DFT results

Zr4InGe (P4/mcc), cadmium-for-indium substitution (Cd_In), 25% Cd-doped
functional: MS-PBEl
electronic DOS in a window of about ±0.4 eV centered on the Fermi energy: 0.900 states/eV per atom

YbSi3 (I4/mmm), neutral boron at an interstitial site (B_i), supercell size: 64 atoms
functional: r²SCAN+D3(BJ)
electronic DOS in a window of about ±0.4 eV centered on the Fermi energy: 0.754 states/eV per atom

Mg3Cu2Zn2P4 (P-3m1)
functional: HISS
electronic DOS in a window of about ±0.4 eV centered on the Fermi energy: 0.011 states/eV per atom

Sr2Rh4BiSb3 (C222), neutral antimony vacancy (V_Sb) (5-fold site), supercell size: 30 atoms
functional: DFT (r2SCAN)
electronic DOS in a window of about ±0.4 eV centered on the Fermi energy: 0.568 states/eV per atom

HfTi4Te10 (P-3m1), neutral titanium-on-tellurium antisite (Ti_Te) (site 4 of 5), supercell size: 45 atoms
functional: optB88-vdW
electronic DOS in a window of about ±0.4 eV centered on the Fermi energy: 0.644 states/eV per atom

Pd5AuIn4 (P4/mmm), neutral gold vacancy (V_Au), supercell size: 40 atoms
functional: N12
electronic DOS in a window of about ±0.4 eV centered on the Fermi energy: 0.343 states/eV per atom

HfTa5W6 (C2/m)
functional: HSEsol
electronic DOS in a window of about ±0.4 eV centered on the Fermi energy: 0.742 states/eV per atom

LaNiCu2 (R3m)
functional: vdW-DF-C09
electronic DOS in a window of about ±0.4 eV centered on the Fermi energy: 0.606 states/eV per atom

Pt5SSe9 (P3m1)
functional: HSE03
electronic DOS in a window of about ±0.4 eV centered on the Fermi energy: 0.157 states/eV per atom

La2PdZn4Ga3 (P-4m2)
functional: hybrid DFT (HSE06)
electronic DOS in a window of about ±0.4 eV centered on the Fermi energy: 0.347 states/eV per atom

Hf4RhAu (P4/mmm), yttrium-for-hafnium substitution (Y_Hf) (13-fold site), substitution level 1/16
functional: HISS
electronic DOS in a window of about ±0.4 eV centered on the Fermi energy: 0.417 states/eV per atom

Sc3Ru2Pt (P-3m1), aluminum-for-platinum substitution (Al_Pt), substitution level 1/6
functional: DFT (r2SCAN)
electronic DOS in a window of about ±0.4 eV centered on the Fermi energy: 0.379 states/eV per atom

CaMg6In4 (P-6m2)
functional: DFT (PBEsol)
electronic DOS in a window of about ±0.4 eV centered on the Fermi energy: 0.377 states/eV per atom

Rb2Sc2Bi2Se (I4/mmm), neutral selenium vacancy (V_Se), supercell size: 35 atoms
functional: hybrid DFT (HSE06)
electronic DOS in a window of about ±0.4 eV centered on the Fermi energy: 0.217 states/eV per atom

Zr3PdNi3As4 (Pm)
functional: DFT (r2SCAN)
electronic DOS in a window of about ±0.4 eV centered on the Fermi energy: 0.342 states/eV per atom

TaPtSe2Te2 (P-3m1), phosphorus-for-selenium substitution (P_Se), substitution level 1/8
functional: optB88-vdW
electronic DOS in a window of about ±0.4 eV centered on the Fermi energy: 0.415 states/eV per atom